Simulation summary

DFT-r2SCAN run on Ge3Bi3Sb2AsSe12, nanosheet finished: mean distance to the nearest neighbour = 2.724 Å, height between the outermost atoms = 10.68 Å, lattice constant a = 6.929 Å, mean distance from Sb to its 6 nearest neighbours = 2.890 Å, mean distance from As to its 6 nearest neighbours = 2.813 Å